First-principles data

| Crystal | Space group | Case | Theory | Remark | Result |
|---|---|---|---|---|---|
| A15 Nb3Sn | No. 223 | Nb-site Zr, 1 out of 24 | HSE06 | doubtful: the cells may differ in a second way, such as a distortion that only some of them made, so their differences needn't come from the stated change | energy of substitution -0.01 eV |
| Ruddlesden-Popper Sr2TiO4 | I4/mmm | Sc substituting for Sr, 1 in 10 | r2SCAN | - | a 3.884 Å; c-axis length 12.53 Å; ⟨d⟩ from the doped site to its 9 NNs 2.568 Å; change in cell volume per atom -0.666 % |
| Ge5 O24 Si1 Zn12 | No. 1 | - | PBEsol | - | arithmetic mean of the Voigt and Reuss shear moduli 29.41 GPa; Hill-averaged Young's modulus 81.48 GPa; highest phonon frequency at q = 0 for the cell used in the calculation 892.7 cm⁻¹; energy relative to the composition-weighted average of Zn2SiO4 and Zn2GeO4 in their R-3 forms 1.362 meV atom⁻¹; polycrystalline Poisson's ratio ν (Hill average) 0.385; longitudinal wave speed c_L in a polycrystal 5.798 km s⁻¹ |
| Au2Ag | Cmcm | (100) surface, 10.2 Å film | PBEsol | - | work function φ 4.85 eV |
| La1 O1 Sn1 | No. 129 | O-site C, 1 out of 8 | SevenNet-0 (machine-learned potential) | - | energy of substitution 7.23 eV |
| Nb7 Ru1 | No. 139 | (100) surface, thickness t = 11.4 Å | GAM | doubtful | mean density of states in a window of roughly ±0.2 eV centred on E_F 0.933 states/eV per atom |
| SrPd2Sb | Pnma | (100) surface, 11.6 Å film | r2SCAN+SOC | - | work function φ 4.15 eV |
| Mg1 Na1 O2 Rb1 | No. 15 | (001) surface, thickness t = 4.6 Å | HSE06 | - | E_vac − E_VBM 3.97 eV |
| YZr3C2S2 | P3m1 | Si substituting for C (next to 6 Zr), 1 in 8 | PBEsol | - | energy of substitution 1.79 eV |
| Ir1 O4 Rb4 | No. 12 | neutral Ir vacancy, supercell of 36 atoms | r2SCAN+rVV10 | - | net spin magnetisation per cell 11 μB; max. atomic spin moment m_s 1.175 μB |
| La1 Mg1 Ni2 Si2 | No. 164 | (11-20) surface, thickness t = 4.1 Å | SevenNet-l3i5 (machine-learned potential) | - | surface energy per unit area 1.06 J/m² |
| Ca2Au3Zn4Al | P-4m2 | neutral Zn vacancy (site 3 of 3), 30-atom cell | r2SCAN+SOC | - | mean density of states in a window of roughly ±0.4 eV centred on E_F 0.395 states/eV per atom |
| Rh8 W1 | No. 139 | (110) surface, thickness t = 11.4 Å | PBEsol | - | mean density of states in a window of roughly ±0.2 eV centred on E_F 1.200 states/eV per atom |
| Mg1 Ni2 O4 | No. 63 | neutral Ni vacancy, supercell of 42 atoms | PBEsol+DMFT | - | maximum PM-phase persistent d-shell moment 1.464 μB; instantaneous d-shell moment (maximum over sites) 1.674 μB |
| Rb1 S2 Tb1 | No. 166 | - | r2SCAN | - | max. atomic spin moment m_s 5.810 μB |
| Fe2 Mn1 Pt1 | No. 139 | - | PBEsol+DMFT | not the ground state | maximum PM-phase persistent d-shell moment 3.278 μB; instantaneous d-shell moment (maximum over sites) 3.509 μB |
| Ir3Zn7 | C2/m | (100) surface, 6.7 Å film | HSE06 | - | work function φ 4.73 eV |
| Ag1 Ir1 Sc1 Zr1 | No. 216 | neutral Zr-on-Ag antisite defect, supercell of 32 atoms | optB86b-vdW | - | mean density of states in a window of roughly ±0.4 eV centred on E_F 0.813 states/eV per atom |
| Ag1 Al6 Ni1 Ti4 | No. 44 | neutral Al vacancy (site 2 of 6), supercell of 24 atoms | LDA | - | mean density of states in a window of roughly ±0.4 eV centred on E_F 0.824 states/eV per atom; net spin magnetisation per cell 0.000 μB; max. atomic spin moment m_s 0.000 μB |
| Al5 As4 Ga1 Sb2 | No. 3 | - | HSE06 | - | computed largest energy gap near the Fermi level 1.429 eV; computed gap between the highest occupied and lowest unoccupied levels 1.429 eV |
| Ca1 Ge1 P2 Sn1 | No. 160 | - | HSE06 | doubtful | 589 nm refractive index 4.365 |
| In2 Pt1 Zr1 | No. 123 | - | PBEsol | - | average volume per atom 19.3 Å³ per atom |
| SnGe5Si8 | R3m | - | r2SCAN | - | mean density of states in a window of roughly ±0.4 eV centred on E_F 0.075 states/eV per atom |
| Ga2Al4As3Sb3 | P3m1 | neutral As vacancy (next to 4 Al), 48-atom cell | PBEsol | - | computed gap between the highest occupied and lowest unoccupied levels 0.000 eV |
| Al1 Pt2 | No. 62 | Pt-site Sn (site 1 of 2), 1 out of 16 | PBEsol | - | mean density of states in a window of roughly ±0.4 eV centred on E_F 0.308 states/eV per atom |
| Fe3CoPt4 | P4/mmm | - | EAM (force field) | without LO-TO splitting | highest Γ-point phonon frequency 239 cm⁻¹ |
| Ta6PdPt | Pm-3 | - | r2SCAN | doubtful: the average over energy may be far from the value at the Fermi level itself, and can even change the other way | mean density of states in a window of roughly ±0.4 eV centred on E_F 0.931 states/eV per atom |
| Ge | - | - | HSE06 | - | computed largest energy gap near the Fermi level 0.705 eV; computed gap between the highest occupied and lowest unoccupied levels 0.705 eV |
| Pt3S3TeSe2 | Cm | - | r2SCAN+D3(BJ) | - | average distance between Se and its 3 nearest neighbours 2.521 Å; average distance between Te and its 3 nearest neighbours 2.625 Å |
| Mg1 O2 Sn1 | No. 25 | freestanding sheet, 2-layer | r2SCAN+rVV10 | doubtful | CBM depth below vacuum 2.10 eV |
| CeGa2 | P6/mmm | (11-20) surface, 4.2 Å film | PBEsol | - | surface energy per unit area 1.41 J/m² |
| Ge1 Si1 W1 | No. 107 | neutral O at an interstitial site, supercell of 36 atoms | HSE06 | - | mean density of states in a window of roughly ±0.4 eV centred on E_F 0.119 states/eV per atom |